| formula | symmetry | case | measured | theory | result |
|---|---|---|---|---|---|
| Pd2Au8Al | C2/m | (100) surface, 6.9 Å film | - | HSE | vacuum work function 4.95 eV |
| AlCNb2 MAX phase | P6_3/mmc | substitutional bromine impurity at the carbon site (Br_C), 1 out of 8 | - | TM | mean density of states in a window of roughly ±0.4 eV centred on E_F 0.393 states/eV per atom |
| Ta-Mo compound Ta2Mo | C2/m | substitutional tungsten impurity at the molybdenum site (W_Mo), 1 out of 12 | - | OFR2 | mean density of states in a window of roughly ±0.4 eV centred on E_F 0.871 states/eV per atom |
| Mg2HgZn3S6 | Cm | - | - | HSE | calculated max. energy gap near E_F 2.793 eV; calculated E_LUMO − E_HOMO 2.793 eV |
| lanthanum tantalum germanide (LaTaGe) | - | (100)-cut slab, slab thickness of about 8 Å, indexed in the ordered cell, La atoms nearest the surface replaced with Ce | - | r²SCAN | mean density of states in a window of roughly ±0.2 eV centred on E_F 1.685 states/eV per atom; spin polarization near the Fermi level 72.69 %; largest local spin magnetic moment μ_spin 0.837 μB |
| calcium lanthanum nickel germanide (CaLaNi4Ge2) | P-6m2 | - | - | GGA-PBEsol | mean density of states in a window of roughly ±0.2 eV centred on E_F 0.626 states/eV per atom; modulus of rigidity (Hill average) 40.45 GPa; Young's modulus (Voigt–Reuss–Hill average) 105.6 GPa; single-crystal elastic constant C11 207.6 GPa; single-crystal elastic constant C12 79.97 GPa; single-crystal elastic constant C13 40.94 GPa |
| AgCl | R3m | (11-20) surface, 8.4 Å film | AgCl (Fm-3m): ionisation energy = 6 eV (photoemission threshold) | WC | ionization potential (IP) 6.55 eV |
| chromium palladium phosphide (CrPdP) | - | (10-10)-cut slab, ~11 Å thick | - | v2-sregTM | mean density of states in a window of roughly ±0.2 eV centred on E_F 0.336 states/eV per atom; spin polarization near the Fermi level 58.39 %; largest local spin magnetic moment μ_spin 3.435 μB |